When ordered ZnSe0.2Te0.8 (I-4, No. 82) (fixed Zn5STe4 cell) is calculated with PBEsol, the onset of strong absorption (10 per μm) is 2.519 eV, the reflectance at 589 nm is 30.93 %, the refractive index at 589 nm is 3.492, the extinction coefficient at 589 nm is 0.205, the refractive index at 193 nm is 1.384 and the extinction coefficient at 193 nm is 2.570.
When C14H22Cl2Cu2N4O2 (P-1, No. 2) (at 2 GPa) is calculated with PET-OMat-S+D3(BJ) (machine-learned potential) (remark: without LO-TO splitting), the top optical phonon is 3234 cm⁻¹.
When NaLaZr2O6 (R3, No. 146) (fixed NaLaTi2O6 cell) is calculated with HSE06, the computed smallest direct gap is 6.057 eV and the hole mass (harmonic mean over directions) is 1.692 m_e.
When AuAg2Sb4 (C2/m, No. 12) is calculated with PBEsol, the lowest optical phonon at the zone centre (negative if imaginary) is 24.30 cm⁻¹.
We ran SOGGA on Pb2Ga2O5 (Immm, No. 71) and found that its energy of formation is -1.23 eV per atom.
We ran HSE06 on Ti2MoGe6 (C222, No. 21) and found that its volume is 15.3 Å³ per atom.
When Cd4Hg3S6Se (R3m, No. 160) is calculated with Stillinger-Weber (force field), the volume is 25.4 Å³ per atom.
We ran AM05 on PtPdGeSi (Pm) (+1% uniaxial strain along [001]) and found that its density of states within about 0.2 eV of the Fermi level is 0.269 states/eV per atom.
When RhAl5 (P-3m1) is calculated with r²SCAN, the volume is 15.4 Å³ per atom.
We ran LDA on VAg8 (I4/mmm) (remark: doubtful: it includes the strain energy of another functional's geometry) and found that its energy of formation is 0.20 eV per atom.
We ran SCAN on NiAg8 (I4/mmm, No. 139) (shear strain of +4.5% between the [001] and [100] directions) and found that its density of states within about 0.2 eV of the Fermi level is 0.320 states/eV per atom.
When AlGeTaO6 (P4_2nm, No. 102) (+1% axial strain in the [001] direction) is calculated with r2SCAN0, the computed smallest direct gap is 4.822 eV.